First-principles data

According to hybrid DFT (HSE06), the Ga–H complex (Ga_{Mg}–H_{i}) in MgO (charge -1, spin 1/2, about C3v symmetry, nucleus: Mg with 6 O at 1.94 to 2.13 Å, 4.21 Å from the atom with the most spin, mean of 3 alike) (remark: this charge is never the stable one; the isotropic part lacks core polarization) has a principal value of A(²⁵Mg) with the lowest magnitude of -2.60 MHz, an intermediate-magnitude principal value of the ²⁵Mg hyperfine tensor of -2.60 MHz and a ²⁵Mg HFC principal component A_ii (largest in magnitude) of -3.05 MHz.